Simulation summary

| Compound | Symmetry | System | Functional | Remark | Result | lab value |
|---|---|---|---|---|---|---|
| Ni2Si3 | P63/mmc | - | r2SCAN | - | E_form -0.38 eV/atom | - |
| tetragonal BaSr3Zr4O12 | P4/mmm, tetragonal | - | r2SCAN | - | net magnetic moment μ 0.00 μB/atom | - |
| orthorhombic NbSi (112) surface | Cmcm, orthorhombic | - | r2SCAN | - | surface energy per unit area 1.78 J m⁻² | - |
| CuGeAsS | Pmn21 | - | HSE06 | - | computed minimum direct band gap 1.00 eV; calculated density 4.95 g/cm^3; energy above the lowest-energy combination of other phases -28 meV/atom | - |
| trigonal CBTS | P3121, trigonal | - | r2SCAN | - | calculated density 4.58 g/cm^3; energy above the lowest-energy combination of other phases -14 meV/atom; cohesive energy 4.08 eV/atom | BaCu2SnS4 (trigonal, P31): density 4.616 g/cm³ (single crystal, calculated from X-ray cell) |
| double perovskite Sr2ScTaO6 | P21/c, monoclinic | - | HSE06 | - | computed minimum direct band gap 5.18 eV; calculated density 6.33 g/cm^3; energy above the lowest-energy combination of other phases -67 meV/atom | - |
| cubic Sc2RhGa | Fm-3m, cubic | - | r2SCAN+rVV10 | - | E_form -0.82 eV/atom | - |
| rhombohedral CuSiPSe | R3m, rhombohedral | - | r2SCAN+rVV10 | - | bulk modulus 92 GPa | - |
| cubic Bi12SnO20 | I23, cubic | iron dopant on a tin site (FeSn) | the study of a defect (r2SCAN, against HSE06's band edges) | - | ΔHf of the defect at EF = E_VBM + Eg/2 in its most favorable growth limit -0.46 eV | - |
| trigonal Ce2(CN2)N2 | P-3m1, trigonal | - | r2SCAN | - | cell volume per atom 15.1 Å³/atom | - |
| Ag2MgSiTe4 | I-42m | Bi on Si's site | the study of a defect (r2SCAN+rVV10, along one configuration coordinate) | - | FWHM of the defect emission band at room temperature 0.19 eV; defect electron-phonon coupling strength (Huang-Rhys S) 6.1 | - |
| Ca7Mg4VO12 | P3m1 | (10-12) surface | r2SCAN | may be polar | surface energy per unit area 1.40 J m⁻² | - |
| Sr2Pd3P3 | Immm | - | r2SCAN | - | shear modulus G 49 GPa; elastic modulus 125 GPa | - |
| cubic Sc3HgN (310) surface | Pm-3m, cubic | - | r2SCAN+rVV10 | - | surface energy per unit area 2.07 J m⁻² | - |
| V6IrGa | Pm-3 | - | r2SCAN | - | cell volume per atom 13.4 Å³/atom | - |
| cubic Ge32OSe31 | Pm-3m, cubic | - | r2SCAN | - | calculated density 5.68 g/cm^3; energy above the lowest-energy combination of other phases 141 meV/atom; cohesive energy 3.33 eV/atom; N(EF) 0.02 per eV per atom | - |
| orthorhombic Ca3VN3 | Cmcm, orthorhombic | - | r2SCAN+rVV10 | - | E_form -1.31 eV/atom | - |
| orthorhombic Sr3In2P4 | Pnnm, orthorhombic | - | HSE06 with spin-orbit coupling | - | Eg,dir − Eg (HSE06+SOC) 0.00 eV; HSE06 energy gap without minus with spin-orbit interaction 0.01 eV | - |
| chalcopyrite BeSnP2 | - | iron interstitial (Fe_i) | r2SCAN, against HSE06's band edges | - | defect donor level below the conduction band edge 0.53 eV; deepest defect transition level, from the nearer of the VBM and CBM 0.53 eV | - |
| rhombohedral CuGePSe (01-12) surface | R3m, rhombohedral | - | r2SCAN | - | surface energy per unit area 0.51 J m⁻² | - |
| tetragonal ZrNiGe2 | P4/nmm, tetragonal | - | r2SCAN | - | E_form -0.60 eV/atom | - |
| orthorhombic MgTa2N4 | Cmcm, orthorhombic | - | r2SCAN+rVV10 | - | E_form -1.26 eV/atom | - |
| trigonal Zr9O2N4 (10-10) surface | P-3c1, trigonal | - | r2SCAN | - | surface energy per unit area 2.05 J m⁻² | - |
| tetragonal Fe4Co5 | I4/mmm, tetragonal | - | PBEsol | - | cell volume per atom 10.9 Å³/atom | - |